{"compound": "V_O + 2 N (replacing 2 O beside the vacancy) near the a-InGaZnO₄/a-SiO₂ interface (model no. 2)", "system": "0.5 Å into the a-InGaZnO₄ from interface 2", "method": "TASK", "remark": "one site in one model; a metastable level in HSE06; the glass itself may hold the carrier; the defect moves or rebonds away from this site; includes a wider rearrangement of the stack; an unsure charge correction; the same calculation in HSE06 missed its lab check", "thermodynamic charge-state transition energy (+3/+2) measured from the valence band top of amorphous InGaZnO₄ [eV]": 0.58}
{"compound": "O vacancy whose neighbors include 2 N in place of 2 O, near the interface of a-Al₂O₃ on a-InGaZnO₄", "system": "2.0 Å into the a-Al₂O₃ from interface 1", "method": "HISS", "remark": "one site in one model; a metastable level in HSE06; includes a wider rearrangement of the stack; the same calculation in HSE06 missed its lab check", "thermodynamic charge-state transition energy (+3/+2) measured from the valence band top of amorphous InGaZnO₄ [eV]": 2.23, "thermodynamic charge-state transition energy (+2/+1) measured from the valence band top of amorphous InGaZnO₄ [eV]": 2.05}